Relaxed structures from a DFT study of these cases:
- tetrakis(dimethylamido)hafnium adsorbed on a full inhibitor layer of 1,2-ethanedithiol (bound by ethanedithiol + OH* → C2H5S2* + H2O; 3.3 per nm²) on amorphous HfO2 with 6.7 OH per nm²
- the reaction [C2H4S2]H* + Hf(NMe2)4 → [C2H4S2]Hf(NMe2)3* + HNMe2 (Hf(NMe2)4 = tetrakis(dimethylamido)hafnium) at a full inhibitor layer of 1,2-ethanedithiol (bound by ethanedithiol + OH* → C2H5S2* + H2O; 3.3 per nm²) on amorphous HfO2 with 6.7 OH per nm²
- the reaction Hf(NMe2)4 → HfC8H24N4(H)* (in which the surface's O-H bond parts, with what it took from the surface in brackets; Hf(NMe2)4 = tetrakis(dimethylamido)hafnium) at a full inhibitor layer of 1,2-ethanedithiol (bound by ethanedithiol + OH* → C2H5S2* + H2O; 3.3 per nm²) on amorphous HfO2 with 6.7 OH per nm²
- the reaction O-H* + Hf(NMe2)4 → O-Hf(NMe2)3* + HNMe2 (Hf(NMe2)4 = tetrakis(dimethylamido)hafnium) at a full inhibitor layer of 1,2-ethanedithiol (bound by ethanedithiol + OH* → C2H5S2* + H2O; 3.3 per nm²) on amorphous HfO2 with 6.7 OH per nm²
- the reaction O-H* + Hf(NMe2)4 → O-Hf(NMe2)3* + HNMe2 (Hf(NMe2)4 = tetrakis(dimethylamido)hafnium) at a full inhibitor layer of 1,2-ethanedithiol (bound by ethanedithiol + OH* → C2H5S2* + H2O; 3.3 per nm²), less one molecule per cell, on amorphous HfO2 with 6.7 OH per nm²
- the reaction Hf(NMe2)4 → HfC8H24N4(H)* (in which the surface's O-H bond parts, with what it took from the surface in brackets; Hf(NMe2)4 = tetrakis(dimethylamido)hafnium) at a full inhibitor layer of 1,2-ethanedithiol (bound by ethanedithiol + OH* → C2H5S2* + H2O; 3.3 per nm²), less one molecule per cell, on amorphous HfO2 with 6.7 OH per nm²
- the reaction [C2H4S2]H* + Hf(NMe2)4 → [C2H4S2]Hf(NMe2)3* + HNMe2 (Hf(NMe2)4 = tetrakis(dimethylamido)hafnium) at a full inhibitor layer of 1,2-ethanedithiol (bound by ethanedithiol + OH* → C2H5S2* + H2O; 3.3 per nm²), less one molecule per cell, on amorphous HfO2 with 6.7 OH per nm²

They can include metastable forms and reference structures, such as a clean host or a free molecule. Learned potentials proposed many of the starting structures, and made any amorphous part.

A slab (C6H26Hf28O60S6), relaxed in r2SCAN+rVV10 with the first 49 atoms held:
126
Lattice="11.0452 0 0 -0.3012 10.8186 0 0 0 27.5" pbc="T T F"
H 3.936 6.808 6
O 4.147 7.473 6.655
H 0.503 1.544 7.021
H 2.618 3.776 7.005
O 1.034 0.885 7.479
O 1.971 3.436 7.627
H 6.892 8.544 7.691
O 1.544 9.102 7.869
O 9.528 8.735 8.066
Hf 3.057 7.979 8.209
H 4.377 10.627 8.22
O 2.018 6.307 8.3
O 4.565 9.685 8.312
O 6.901 8.257 8.61
Hf -0.088 9.996 8.559
O 10.165 4.413 8.75
Hf 2.333 1.742 8.914
O 4.261 1.958 8.916
Hf 1.026 4.792 8.981
H 6.879 6.044 8.958
O 9.872 0.572 9.287
O 6.962 5.309 9.578
O 7.571 2.533 9.751
Hf 8.725 8.243 9.782
O 1.72 0.124 9.932
Hf 5.617 9.168 10.042
O 1.548 3.061 10.13
Hf 8.717 4.309 10.109
O 3.958 7.954 10.117
Hf 5.618 2.347 10.356
O 9.403 6.454 10.389
O 10.53 9.066 10.431
O 5.564 0.263 10.567
Hf 8.797 1.012 10.78
O 7.66 9.826 10.836
O 0.983 5.385 10.872
O 5.046 4.194 10.951
O 6.887 7.56 10.973
O 9.74 2.813 11.215
Hf 6.206 5.764 11.69
O 1.466 8.172 11.661
Hf 0.733 10.249 11.7
Hf -0.152 6.857 11.828
Hf 0.517 3.438 11.92
O 7.726 4.499 11.956
O 4.279 2.079 12.061
O 6.846 1.814 12.203
Hf 3.387 7.977 12.179
O 5.192 9.052 12.168
O 10.013 0.183 12.232
O 1.034 1.501 12.349
O 4.187 6.133 12.351
O 10.277 5.037 12.597
O 2.82 10.178 12.582
Hf 5.168 0.298 12.693
Hf 3.985 3.953 12.76
O 9.407 8.12 12.792
Hf 7.369 8.714 12.786
O 2.045 4.093 13.121
O 6.82 6.871 13.472
Hf 7.489 3.109 13.599
O 5.789 4.411 13.607
O 6.671 10.457 13.59
O 0.463 9.899 13.717
O 0.413 6.838 13.901
Hf 10.814 1.063 13.976
O 8.872 1.76 14.194
O -0.03 3.148 14.188
O 2.998 8.09 14.255
H 5.72 4.934 14.489
O 4.41 0.111 14.646
O 3.853 2.837 14.571
Hf 10.256 5.127 14.583
Hf 10.142 8.585 14.726
O 8.291 4.695 14.8
Hf 2.235 10.045 14.752
O 7.927 8.718 14.913
O 1.608 1.236 15.044
O 6.436 1.919 14.961
Hf 1.892 3.36 15.066
O 3.218 5.216 15.158
Hf 7.961 0.259 15.254
O 9.634 10.506 15.3
Hf 7.495 6.647 15.387
Hf 1.897 6.808 15.392
O 9.534 6.814 15.586
O 0.795 4.991 15.833
O 5.829 5.608 15.82
O 0.938 8.591 15.848
Hf 4.671 1.667 15.935
Hf 4.33 4.976 16.844
O 2.999 3.166 16.931
S 5.957 10.525 17.148
O 5.485 3.191 17.213
H 6.457 3.223 17.156
O 3.012 6.673 17.193
O 6.892 7.677 17.223
H 6.546 8.61 17.186
H 1.096 1.158 17.324
S 8.742 1.795 17.301
S 2.846 10.668 17.339
H 0.53 10.288 17.726
H 2.682 2.888 17.824
H 6.306 7.162 17.841
C 1.48 0.329 17.917
H 8.502 3.936 17.912
H 3.031 7.285 17.935
S 8.516 5.301 18.061
H 8.627 10.602 18.62
C 6.862 0.377 18.74
C 8.342 0.705 18.699
H 6.278 1.276 18.948
S 5.048 5.904 19.114
C 1.452 0.662 19.396
H 6.271 3.839 19.433
H 6.334 10.448 19.505
H 8.625 1.2 19.633
H 3.646 1.551 19.603
H 0.434 0.931 19.687
C 7.758 5.383 19.715
S 2.453 2.118 19.861
C 6.344 4.843 19.852
H 7.795 6.438 19.994
H 1.474 10.64 20.01
H 8.421 4.843 20.395
H 6.104 4.779 20.917

A slab (C14H50Hf29N4O60S6), relaxed in r2SCAN+rVV10 with the first 49 atoms held:
163
Lattice="11.0452 0 0 -0.3012 10.8186 0 0 0 32.5" pbc="T T F"
H 3.936 6.808 6
O 4.147 7.473 6.655
H 0.503 1.544 7.021
H 2.618 3.776 7.005
O 1.034 0.885 7.479
O 1.971 3.436 7.627
H 6.892 8.544 7.691
O 1.544 9.102 7.869
O 9.528 8.735 8.066
Hf 3.057 7.979 8.209
H 4.377 10.627 8.22
O 2.018 6.307 8.3
O 4.565 9.685 8.312
O 6.901 8.257 8.61
Hf -0.088 9.996 8.559
O 10.165 4.413 8.75
Hf 2.333 1.742 8.914
O 4.261 1.958 8.916
Hf 1.026 4.792 8.981
H 6.879 6.044 8.958
O 9.872 0.572 9.287
O 6.962 5.309 9.578
O 7.571 2.533 9.751
Hf 8.725 8.243 9.782
O 1.72 0.124 9.932
Hf 5.617 9.168 10.042
O 1.548 3.061 10.13
Hf 8.717 4.309 10.109
O 3.958 7.954 10.117
Hf 5.618 2.347 10.356
O 9.403 6.454 10.389
O 10.53 9.066 10.431
O 5.564 0.263 10.567
Hf 8.797 1.012 10.78
O 7.66 9.826 10.836
O 0.983 5.385 10.872
O 5.046 4.194 10.951
O 6.887 7.56 10.973
O 9.74 2.813 11.216
Hf 6.206 5.764 11.69
O 1.466 8.172 11.661
Hf 0.733 10.249 11.7
Hf -0.152 6.857 11.828
Hf 0.517 3.438 11.92
O 7.726 4.499 11.956
O 4.279 2.079 12.061
O 6.846 1.814 12.203
Hf 3.387 7.977 12.179
O 5.192 9.052 12.168
O 10.015 0.174 12.228
O 4.195 6.13 12.349
O 1.033 1.495 12.354
O 10.28 5.03 12.602
O 2.823 10.177 12.583
Hf 5.174 0.301 12.697
Hf 3.986 3.96 12.783
O 9.406 8.104 12.8
Hf 7.377 8.722 12.777
O 2.048 4.062 13.103
O 6.793 6.874 13.452
Hf 7.515 3.106 13.587
O 6.696 10.46 13.587
O 5.802 4.409 13.658
O 0.464 9.89 13.716
O 0.406 6.832 13.909
Hf 10.82 1.051 13.979
O 8.884 1.757 14.162
O -0.023 3.145 14.196
O 3.038 8.085 14.253
O 3.848 2.756 14.547
H 5.71 4.937 14.493
Hf 10.3 5.14 14.592
O 4.45 0.076 14.65
Hf 10.173 8.56 14.739
Hf 2.256 10.022 14.733
O 8.303 4.729 14.78
O 6.459 1.901 14.947
O 7.935 8.697 14.901
Hf 1.903 3.315 15.049
O 3.307 5.14 15.028
O 1.6 1.216 15.052
Hf 7.973 0.269 15.254
Hf 7.521 6.65 15.322
O 9.637 10.497 15.317
Hf 2 6.788 15.444
O 9.558 6.794 15.651
O 0.855 4.98 15.835
O 0.964 8.573 15.832
Hf 4.706 1.662 15.925
O 5.893 5.764 16.034
Hf 4.264 5.041 16.815
O 2.993 3.152 16.917
H 6.462 3.227 17.134
S 8.735 2.023 17.205
O 5.487 3.204 17.168
O 3.015 6.584 17.152
S 6.123 10.477 17.249
S 2.903 10.631 17.264
H 1.192 1.18 17.43
O 7.379 7.606 17.374
H 6.906 8.477 17.396
H 0.581 10.28 17.624
H 2.71 2.875 17.808
C 1.56 0.272 17.906
H 6.992 7.024 18.052
H 10.806 7.117 18.076
H 0.128 4.732 18.392
H 9.183 0.026 18.487
H 1.942 6.291 18.487
C 8.534 0.899 18.617
C 7.092 0.451 18.765
H 7.957 3.974 18.778
H 0.787 8.286 18.93
H 6.453 1.309 18.985
C 0.283 7.322 19.017
H 4.115 8.231 19.086
C 0.644 4.945 19.334
N 1.285 6.274 19.293
C 1.607 0.408 19.413
H 3.802 1.26 19.358
S 4.32 5.303 19.426
H 8.843 1.409 19.537
H 1.406 4.178 19.495
S 7.836 5.138 19.475
H 5.476 3.232 19.6
H 6.681 10.541 19.573
H 0.62 0.661 19.81
H 10.604 7.359 19.83
H 4.295 9.801 19.855
H 1.641 10.301 19.882
S 2.704 1.753 19.969
C 4.455 8.725 20
H -0.091 4.917 20.142
H 5.54 8.551 20.09
C 5.334 4.067 20.288
C 6.678 4.588 20.768
Hf 2.596 6.593 21.133
H 4.762 3.726 21.154
N 3.744 8.245 21.169
H 7.172 3.821 21.369
H 6.54 5.468 21.4
H 10.707 8.988 21.581
H 1.364 9.438 21.8
H 1.689 3.752 22.014
N 0.977 7.404 22.12
H 10.048 6.635 22.246
C 0.571 8.789 22.174
H 3.811 10.081 22.209
C 4.047 9.016 22.355
N 3.104 5.215 22.543
H 5.114 8.952 22.619
H 0.28 5.515 22.741
H 3.133 3.111 22.787
C 2.434 3.96 22.788
C -0.02 6.566 22.752
H 3.463 8.659 23.207
H 0.345 9.095 23.207
H 4.601 6.444 23.359
H 4.865 4.713 23.599
C 4.092 5.498 23.56
H 1.918 3.958 23.761
H -0.183 6.85 23.804
H 3.645 5.561 24.564

A slab (C14H50Hf29N4O60S6), relaxed in r2SCAN+rVV10 with the first 49 atoms held:
163
Lattice="11.0452 0 0 -0.3012 10.8186 0 0 0 32.5" pbc="T T F"
H 3.936 6.808 6
O 4.147 7.473 6.655
H 0.503 1.544 7.021
H 2.618 3.776 7.005
O 1.034 0.885 7.479
O 1.971 3.436 7.627
H 6.892 8.544 7.691
O 1.544 9.102 7.869
O 9.528 8.735 8.066
Hf 3.057 7.979 8.209
H 4.377 10.627 8.22
O 2.018 6.307 8.3
O 4.565 9.685 8.312
O 6.901 8.257 8.61
Hf -0.088 9.996 8.559
O 10.165 4.413 8.75
Hf 2.333 1.742 8.914
O 4.261 1.958 8.916
Hf 1.026 4.792 8.981
H 6.879 6.044 8.958
O 9.872 0.572 9.287
O 6.962 5.309 9.578
O 7.571 2.533 9.751
Hf 8.725 8.243 9.782
O 1.72 0.124 9.932
Hf 5.617 9.168 10.042
O 1.548 3.061 10.13
Hf 8.717 4.309 10.109
O 3.958 7.954 10.117
Hf 5.618 2.347 10.356
O 9.403 6.454 10.389
O 10.53 9.066 10.431
O 5.564 0.263 10.567
Hf 8.797 1.012 10.78
O 7.66 9.826 10.836
O 0.983 5.385 10.872
O 5.046 4.194 10.951
O 6.887 7.56 10.973
O 9.74 2.813 11.216
Hf 6.206 5.764 11.69
O 1.466 8.172 11.661
Hf 0.733 10.249 11.7
Hf -0.152 6.857 11.828
Hf 0.517 3.438 11.92
O 7.726 4.499 11.956
O 4.279 2.079 12.061
O 6.846 1.814 12.203
Hf 3.387 7.977 12.179
O 5.192 9.052 12.168
O 10.015 0.175 12.228
O 4.194 6.129 12.346
O 1.034 1.495 12.354
O 10.28 5.03 12.601
O 2.822 10.177 12.582
Hf 5.176 0.302 12.698
Hf 3.985 3.96 12.782
O 9.405 8.103 12.799
Hf 7.377 8.722 12.778
O 2.048 4.064 13.103
O 6.792 6.874 13.452
Hf 7.515 3.106 13.589
O 6.696 10.46 13.589
O 5.801 4.41 13.657
O 0.463 9.89 13.715
O 0.406 6.831 13.908
Hf 10.82 1.051 13.98
O 8.884 1.759 14.164
O -0.023 3.144 14.194
O 3.038 8.085 14.253
O 3.846 2.755 14.543
H 5.705 4.939 14.49
O 4.448 0.078 14.647
Hf 10.3 5.139 14.591
Hf 10.173 8.56 14.738
Hf 2.256 10.021 14.732
O 8.302 4.728 14.781
O 6.458 1.902 14.947
O 7.936 8.695 14.9
Hf 1.903 3.314 15.049
O 3.309 5.14 15.031
O 1.597 1.215 15.055
Hf 7.973 0.271 15.256
Hf 7.52 6.65 15.324
O 9.636 10.497 15.316
Hf 1.999 6.788 15.445
O 9.558 6.793 15.649
O 0.854 4.98 15.836
O 0.962 8.573 15.831
Hf 4.704 1.663 15.925
O 5.893 5.77 16.046
Hf 4.261 5.043 16.819
O 2.993 3.15 16.914
H 6.462 3.225 17.135
S 8.727 2.023 17.209
O 5.486 3.204 17.17
O 3.006 6.579 17.156
S 6.123 10.473 17.244
S 2.915 10.621 17.257
H 1.195 1.154 17.448
O 7.394 7.612 17.374
H 6.92 8.481 17.395
H 0.603 10.251 17.66
H 2.715 2.871 17.807
C 1.58 0.252 17.924
H 10.746 6.946 17.979
H 7.015 7.031 18.057
H 0.084 4.617 18.415
H 9.169 0.038 18.513
H 1.895 6.206 18.475
C 8.514 0.909 18.628
C 7.073 0.456 18.763
H 7.926 4.016 18.8
H 0.695 8.183 18.771
C 0.206 7.218 18.912
H 6.429 1.314 18.972
H 4.226 8.14 19.116
C 0.598 4.868 19.348
N 1.219 6.204 19.264
C 1.658 0.402 19.429
H 3.844 1.278 19.356
S 4.268 5.278 19.439
H 8.811 1.428 19.547
H 1.371 4.118 19.531
S 7.802 5.181 19.492
H 5.485 3.242 19.614
H 6.654 10.55 19.574
H 10.51 7.285 19.706
H 0.676 0.637 19.847
H 4.249 9.767 19.775
S 2.737 1.774 19.947
H 1.729 10.307 19.898
C 4.417 8.712 20.026
H -0.133 4.861 20.16
C 5.317 4.073 20.301
H 5.481 8.592 20.291
C 6.645 4.631 20.785
Hf 2.509 6.564 21.121
N 3.549 8.295 21.116
H 0.705 9.027 21.111
H 4.759 3.712 21.167
H 7.151 3.883 21.402
H 6.483 5.518 21.401
H 10.215 8.395 21.725
H 3.353 10.23 21.946
H 1.824 3.739 22
C 0.242 8.51 21.951
N 0.889 7.239 22.202
C 3.633 9.208 22.24
N 3.136 5.281 22.565
H 4.657 9.257 22.641
H 3.325 3.17 22.728
C 2.569 3.969 22.768
H 0.313 9.171 22.829
H 2.969 8.889 23.045
H 10.234 6.367 23.12
C 0.249 6.588 23.326
H 4.478 6.632 23.448
C 4.066 5.634 23.615
H 0.747 5.652 23.573
H 2.071 3.889 23.747
H 4.909 4.928 23.664
H 0.27 7.228 24.222
H 3.583 5.628 24.604

A slab (C6H26Hf28O60S6), relaxed in r2SCAN+rVV10 with the first 49 atoms held:
126
Lattice="11.0452 0 0 -0.3012 10.8186 0 0 0 27.5" pbc="T T F"
H 3.936 6.808 6
O 4.147 7.473 6.655
H 0.503 1.544 7.021
H 2.618 3.776 7.005
O 1.034 0.885 7.479
O 1.971 3.436 7.627
H 6.892 8.544 7.691
O 1.544 9.102 7.869
O 9.528 8.735 8.066
Hf 3.057 7.979 8.209
H 4.377 10.627 8.22
O 2.018 6.307 8.3
O 4.565 9.685 8.312
O 6.901 8.257 8.61
Hf -0.088 9.996 8.559
O 10.165 4.413 8.75
Hf 2.333 1.742 8.914
O 4.261 1.958 8.916
Hf 1.026 4.792 8.981
H 6.879 6.044 8.958
O 9.872 0.572 9.287
O 6.962 5.309 9.578
O 7.571 2.533 9.751
Hf 8.725 8.243 9.782
O 1.72 0.124 9.932
Hf 5.617 9.168 10.042
O 1.548 3.061 10.13
Hf 8.717 4.309 10.109
O 3.958 7.954 10.117
Hf 5.618 2.347 10.356
O 9.403 6.454 10.389
O 10.53 9.066 10.431
O 5.564 0.263 10.567
Hf 8.797 1.012 10.78
O 7.66 9.826 10.836
O 0.983 5.385 10.872
O 5.046 4.194 10.951
O 6.887 7.56 10.973
O 9.74 2.813 11.215
Hf 6.206 5.764 11.69
O 1.466 8.172 11.661
Hf 0.733 10.249 11.7
Hf -0.152 6.857 11.828
Hf 0.517 3.438 11.92
O 7.726 4.499 11.956
O 4.279 2.079 12.061
O 6.846 1.814 12.203
Hf 3.387 7.977 12.179
O 5.192 9.052 12.168
O 10.016 0.176 12.229
O 4.183 6.129 12.348
O 1.034 1.499 12.353
O 10.286 5.035 12.606
O 2.818 10.177 12.586
Hf 5.172 0.301 12.701
Hf 3.985 3.952 12.766
O 9.409 8.105 12.801
Hf 7.375 8.732 12.776
O 2.048 4.088 13.127
O 6.786 6.888 13.448
Hf 7.494 3.105 13.591
O 5.791 4.413 13.617
O 6.681 10.461 13.592
O 0.459 9.891 13.722
O 0.41 6.833 13.916
Hf 10.819 1.058 13.982
O 8.879 1.761 14.157
O -0.021 3.143 14.199
O 3.004 8.082 14.253
H 5.729 4.912 14.499
O 4.42 0.09 14.65
O 3.858 2.818 14.574
Hf 10.269 5.118 14.597
Hf 10.149 8.575 14.743
O 8.292 4.714 14.771
Hf 2.239 10.036 14.755
O 6.426 1.905 14.929
O 7.937 8.707 14.899
O 1.612 1.224 15.054
Hf 1.904 3.344 15.075
O 3.258 5.21 15.159
Hf 7.969 0.283 15.262
Hf 7.502 6.647 15.314
O 9.636 10.508 15.319
Hf 1.919 6.795 15.397
O 9.53 6.795 15.623
O 0.82 4.987 15.837
Hf 4.688 1.652 15.936
O 5.897 5.588 15.887
O 0.95 8.579 15.852
O 3.008 3.155 16.935
Hf 4.357 4.955 16.859
S 8.652 2.022 17.181
H 6.481 3.141 17.209
O 5.497 3.16 17.218
O 3.013 6.64 17.207
S 6.073 10.487 17.206
O 7.059 7.547 17.259
H 6.844 8.513 17.287
S 2.892 10.634 17.326
H 1.134 1.11 17.364
H 2.706 2.87 17.832
H 0.594 10.237 17.781
H 6.401 7.1 17.859
H 3.048 7.264 17.938
C 1.539 0.286 17.951
H 9.091 0.072 18.539
C 8.423 0.936 18.621
C 6.986 0.463 18.744
H 7.322 4.945 18.811
H 6.324 1.305 18.953
S 5.096 5.879 19.115
C 1.553 0.622 19.43
H 8.695 1.482 19.53
H 6.571 10.544 19.543
H 3.736 1.551 19.591
C 6.573 4.909 19.607
H 6.267 3.868 19.733
H 0.54 0.868 19.756
S 2.537 2.098 19.863
H 1.61 10.607 20.034
H 6.677 7.707 20.553
S 7.846 7.104 20.83
C 7.163 5.421 20.91
H 8.012 4.794 21.192
H 6.427 5.371 21.713

A slab (C14H50Hf29N4O60S6), relaxed in r2SCAN+rVV10 with the first 49 atoms held:
163
Lattice="11.0452 0 0 -0.3012 10.8186 0 0 0 32.5" pbc="T T F"
H 3.936 6.808 6
O 4.147 7.473 6.655
H 0.503 1.544 7.021
H 2.618 3.776 7.005
O 1.034 0.885 7.479
O 1.971 3.436 7.627
H 6.892 8.544 7.691
O 1.544 9.102 7.869
O 9.528 8.735 8.066
Hf 3.057 7.979 8.209
H 4.377 10.627 8.22
O 2.018 6.307 8.3
O 4.565 9.685 8.312
O 6.901 8.257 8.61
Hf -0.088 9.996 8.559
O 10.165 4.413 8.75
Hf 2.333 1.742 8.914
O 4.261 1.958 8.916
Hf 1.026 4.792 8.981
H 6.879 6.044 8.958
O 9.872 0.572 9.287
O 6.962 5.309 9.578
O 7.571 2.533 9.751
Hf 8.725 8.243 9.782
O 1.72 0.124 9.932
Hf 5.617 9.168 10.042
O 1.548 3.061 10.13
Hf 8.717 4.309 10.109
O 3.958 7.954 10.117
Hf 5.618 2.347 10.356
O 9.403 6.454 10.389
O 10.53 9.066 10.431
O 5.564 0.263 10.567
Hf 8.797 1.012 10.78
O 7.66 9.826 10.836
O 0.983 5.385 10.872
O 5.046 4.194 10.951
O 6.887 7.56 10.973
O 9.74 2.813 11.216
Hf 6.206 5.764 11.69
O 1.466 8.172 11.661
Hf 0.733 10.249 11.7
Hf -0.152 6.857 11.828
Hf 0.517 3.438 11.92
O 7.726 4.499 11.956
O 4.279 2.079 12.061
O 6.846 1.814 12.203
Hf 3.387 7.977 12.179
O 5.192 9.052 12.168
O 10.009 0.178 12.234
O 4.183 6.129 12.35
O 1.028 1.499 12.35
O 10.281 5.034 12.597
O 2.817 10.177 12.58
Hf 5.168 0.299 12.702
Hf 3.986 3.95 12.769
O 9.407 8.107 12.796
Hf 7.371 8.733 12.776
O 2.049 4.087 13.128
O 6.785 6.887 13.446
Hf 7.492 3.1 13.596
O 5.791 4.41 13.621
O 6.677 10.46 13.594
O 0.458 9.894 13.72
O 0.411 6.831 13.91
Hf 10.814 1.061 13.983
O 8.877 1.764 14.179
O -0.022 3.147 14.199
O 3.004 8.087 14.253
H 5.724 4.911 14.504
O 4.413 0.097 14.646
O 3.858 2.817 14.58
Hf 10.272 5.12 14.584
Hf 10.147 8.579 14.731
O 8.294 4.713 14.777
Hf 2.237 10.041 14.757
O 6.428 1.904 14.94
O 7.935 8.703 14.899
O 1.609 1.229 15.046
Hf 1.907 3.35 15.08
O 3.25 5.208 15.168
Hf 7.962 0.274 15.272
Hf 7.496 6.642 15.312
O 9.634 10.505 15.318
Hf 1.924 6.796 15.396
O 9.528 6.795 15.614
O 0.811 4.993 15.841
O 0.94 8.578 15.847
Hf 4.688 1.651 15.946
O 5.891 5.597 15.887
O 2.998 3.163 16.945
Hf 4.359 4.96 16.878
S 8.623 1.95 17.241
H 6.472 3.13 17.246
O 5.49 3.16 17.228
O 2.997 6.652 17.209
S 6.037 10.434 17.175
H 1.111 1.117 17.316
O 7.13 7.513 17.302
H 6.913 8.479 17.31
S 2.87 10.642 17.329
H 10.333 7.349 17.638
H 0.56 10.243 17.718
H 2.689 2.87 17.838
H 9.777 4.885 17.838
C 1.5 0.292 17.913
H 6.438 7.095 17.894
H 3.088 7.3 17.917
H 8.748 10.774 18.532
C 8.381 0.817 18.645
H 0.672 7.176 18.749
C 10.643 7.338 18.684
C 6.944 0.341 18.75
H 0.199 4.747 18.812
H 7.34 5.112 18.839
C 10.176 4.952 18.855
H 6.282 1.173 18.996
S 5.075 5.934 19.094
H 10.417 8.316 19.126
C 1.459 0.625 19.39
N 9.939 6.284 19.434
H 8.94 6.497 19.358
H 9.688 4.189 19.463
H 6.532 10.383 19.513
H 8.657 1.327 19.575
C 6.572 5.008 19.612
H 0.431 0.865 19.673
H 3.63 1.566 19.686
H 6.315 3.946 19.665
H 2.044 5.704 19.848
S 2.411 2.11 19.862
H 1.493 10.612 20.01
H 2.372 8.191 20.207
H 9.145 9.74 20.743
C 1.704 5.667 20.899
H 1.003 4.831 20.997
C 7.081 5.473 20.967
S 7.553 7.246 21.093
H 7.932 4.837 21.244
N 1.105 6.909 21.336
C 2.064 7.985 21.252
H 2.597 5.413 21.49
H 10.472 0.044 21.664
H 6.306 5.297 21.716
Hf 10.117 6.987 21.702
H 1.638 8.902 21.666
H 2.99 7.752 21.797
C 9.478 10.01 21.75
H 8.591 10.365 22.297
N 10.098 8.886 22.409
N 10.033 5.639 23.22
H 1.033 5.164 23.352
H 7.976 5.976 23.546
C 10.564 9.228 23.736
H 0.272 10.031 23.701
H -0.061 3.859 23.856
C 0.094 4.948 23.857
H 8.531 4.339 23.963
C 8.805 5.405 23.967
H -0.02 8.362 24.217
H 9.743 9.577 24.379
H 0.197 5.255 24.908
H 8.922 5.705 25.018

A slab (C12H43Hf29N3O60S6), relaxed in r2SCAN+rVV10 with the first 49 atoms held:
153
Lattice="11.0452 0 0 -0.3012 10.8186 0 0 0 32.5" pbc="T T F"
H 3.936 6.808 6
O 4.147 7.473 6.655
H 0.503 1.544 7.021
H 2.618 3.776 7.005
O 1.034 0.885 7.479
O 1.971 3.436 7.627
H 6.892 8.544 7.691
O 1.544 9.102 7.869
O 9.528 8.735 8.066
Hf 3.057 7.979 8.209
H 4.377 10.627 8.22
O 2.018 6.307 8.3
O 4.565 9.685 8.312
O 6.901 8.257 8.61
Hf -0.088 9.996 8.559
O 10.165 4.413 8.75
Hf 2.333 1.742 8.914
O 4.261 1.958 8.916
Hf 1.026 4.792 8.981
H 6.879 6.044 8.958
O 9.872 0.572 9.287
O 6.962 5.309 9.578
O 7.571 2.533 9.751
Hf 8.725 8.243 9.782
O 1.72 0.124 9.932
Hf 5.617 9.168 10.042
O 1.548 3.061 10.13
Hf 8.717 4.309 10.109
O 3.958 7.954 10.117
Hf 5.618 2.347 10.356
O 9.403 6.454 10.389
O 10.53 9.066 10.431
O 5.564 0.263 10.567
Hf 8.797 1.012 10.78
O 7.66 9.826 10.836
O 0.983 5.385 10.872
O 5.046 4.194 10.951
O 6.887 7.56 10.973
O 9.74 2.813 11.216
Hf 6.206 5.764 11.69
O 1.466 8.172 11.661
Hf 0.733 10.249 11.7
Hf -0.152 6.857 11.828
Hf 0.517 3.438 11.92
O 7.726 4.499 11.956
O 4.279 2.079 12.061
O 6.846 1.814 12.203
Hf 3.387 7.977 12.179
O 5.192 9.052 12.168
O 10.008 0.178 12.235
O 1.028 1.498 12.35
O 4.184 6.13 12.348
O 10.284 5.035 12.602
O 2.815 10.179 12.581
Hf 5.17 0.299 12.701
Hf 3.988 3.952 12.768
O 9.407 8.106 12.802
Hf 7.374 8.731 12.778
O 2.05 4.084 13.122
O 6.788 6.887 13.45
Hf 7.496 3.101 13.595
O 5.795 4.408 13.617
O 6.677 10.459 13.597
O 0.457 9.891 13.721
O 0.409 6.835 13.912
Hf 10.813 1.058 13.981
O 8.877 1.762 14.186
O -0.023 3.145 14.195
O 3.004 8.089 14.249
H 5.735 4.907 14.501
O 4.412 0.091 14.648
O 3.861 2.817 14.577
Hf 10.273 5.123 14.591
Hf 10.149 8.575 14.744
O 8.298 4.712 14.773
Hf 2.234 10.042 14.756
O 6.431 1.904 14.942
O 7.937 8.705 14.904
O 1.609 1.226 15.045
Hf 1.905 3.347 15.069
O 3.254 5.207 15.142
Hf 7.963 0.271 15.274
Hf 7.504 6.643 15.317
O 9.636 10.505 15.321
Hf 1.927 6.796 15.388
O 9.534 6.795 15.627
O 0.82 4.987 15.835
Hf 4.688 1.649 15.94
O 5.905 5.577 15.883
O 0.949 8.579 15.853
O 2.996 3.169 16.931
Hf 4.359 4.953 16.851
O 5.485 3.15 17.233
O 3.049 6.669 17.166
S 6.012 10.434 17.165
H 1.126 1.191 17.322
S 8.617 1.935 17.267
H 6.467 3.119 17.251
O 7.08 7.53 17.275
H 6.839 8.49 17.286
S 2.859 10.672 17.344
H 0.536 10.33 17.742
H 2.688 2.901 17.831
C 1.5 0.364 17.924
H 6.441 7.087 17.895
H 3.083 7.29 17.9
H -0.102 6.634 17.972
H 8.706 10.75 18.567
C 6.903 0.336 18.747
C 8.346 0.8 18.666
H 0.897 5.391 18.758
H 7.245 4.887 18.898
C 0.053 6.081 18.909
H 1.437 8.369 18.937
H 6.245 1.175 18.981
H 10.199 5.471 19.068
S 5.03 5.868 19.108
C 1.474 0.709 19.4
H 6.472 10.381 19.508
H 8.608 1.313 19.598
H 3.674 1.593 19.592
H 0.456 0.986 19.689
C 6.471 4.885 19.671
H 6.146 3.851 19.815
S 2.483 2.159 19.864
H 2.376 7.159 19.854
C 1.468 7.782 19.869
N 0.281 6.974 20.031
H 1.487 10.688 20.018
H 1.573 8.474 20.708
S 7.669 7.146 20.812
C 7.024 5.429 20.974
H 9.862 9.574 21.12
H 0.68 4.225 21.248
H 7.822 4.768 21.32
Hf 10.018 6.914 21.555
H 6.24 5.447 21.734
H 10.533 3.101 21.935
C 0.083 4.007 22.134
H 0.028 10.368 22.135
C 10.188 9.714 22.163
N 10.285 5.134 22.46
H 9.382 10.256 22.678
N 10.478 8.438 22.788
H 0.775 3.765 22.953
H 8.808 4.044 23.524
C 9.473 4.913 23.641
H 8.833 5.783 23.842
C -0.099 8.567 24.146
H 0.831 9.151 24.198
H 10.088 4.743 24.536
H 0.099 7.582 24.571
H 10.206 9.073 24.783
